Simulation summary

- N3 Sc2 Zr1 (P3̄m1, No. 164): HISS density of states within about 0.2 eV of the Fermi level 0.133 states/eV per atom
- Al3 In1 Se4 (Pm3̄m, No. 221): PBEsol (remark: doubtful) density of states within about 0.2 eV of the Fermi level 0.493 states/eV per atom
- Al1 F6 Sr1 (Fm3̄m, No. 225), (001) biaxial strain, ε_∥ = +3.6%, ε_⊥ = 0: OFR2 density of states within about 0.2 eV of the Fermi level 1.745 states/eV per atom, energy relative to the unstrained cell 18.05 meV/atom, mean in-plane stress, positive in tension 4.091 GPa
- Bi1 Cu1 Pb1 (F4̄3m, No. 216): r2SCAN density of states within about 0.2 eV of the Fermi level 0.277 states/eV per atom, mean Fermi velocity 5.461 10⁵ m/s, shear modulus (Hill average) 14.35 GPa, Young's modulus (Hill average) 39.86 GPa, elastic constant C11 111.2 GPa, elastic constant C12 34.08 GPa
- B19 VPt, +4.5% [001] uniaxial strain: PBEsol density of states within about 0.2 eV of the Fermi level 1.033 states/eV per atom, mean Fermi velocity 3.054 10⁵ m/s, energy relative to the unstrained cell 27.61 meV/atom, uniaxial stress, positive in tension 13.56 GPa
- Cl5 Fr2 O1 W1 (I4mm, No. 107), (001) biaxial strain, ε_∥ = +3%, ε_⊥ = 0: HSE06 (remark: doubtful: the average over energy may be far from the value at the Fermi level itself, and can even change the other way) density of states within about 0.2 eV of the Fermi level 0.546 states/eV per atom
- CuPdAs (P4/nmm): HSE06 density of states within about 0.2 eV of the Fermi level 0.348 states/eV per atom
- Co1 Nb2 (I4/mmm, No. 139): N12 density of states within about 0.2 eV of the Fermi level 0.993 states/eV per atom, mean Fermi velocity 2.884 10⁵ m/s, spin polarisation near the Fermi level -11.29 %, largest spin moment on one atom 0.430 μB